Computed values

Within r²SCAN+rVV10, monoclinic C$_{5}$H$_{5}$CuN$_{3}$O$_{6}$ (C2/c) is found to have a total magnetic moment per atom of 0.00 Bohr magnetons per atom.